DFT (r2SCAN) predicts that Li2RhOsO6 (R3) has a magnetization M of 0.07 Bohr magnetons per atom.